Calculated properties

rev-vdW-DF2 run on Ge2Si3C3Sn2 (space group P3m1), +1.5% biaxial strain in the (0001) plane finished: density of states within about 0.2 eV of the Fermi energy = 0.167 states/eV per atom, E_strain = 4.912 meV per atom, avg. in-plane stress (+ = tension) = 3.239 GPa
r²SCAN run on YPd2Sb2 (space group P4/nmm) finished: ρ = 8.201 g/cm^3, average nearest-neighbor distance = 2.757 Å, cell parameter a = 4.434 Å, unit cell dimension c = 11.23 Å, ⟨dNN⟩ (Y site, 18-fold coordination) = 3.570 Å
PET-OMAD-S (machine-learned potential) run on Cd4SSe2Te (space group P3m1), +2% biaxial strain in the (0001) plane, other dimensions held (remark: without LO-TO splitting) finished: ω_max(Γ) = 256 1/cm
PBEsol run on hübnerite (MnWO4), spins alternating (001) planes finished: magnetization M = 0.00 Bohr magnetons per atom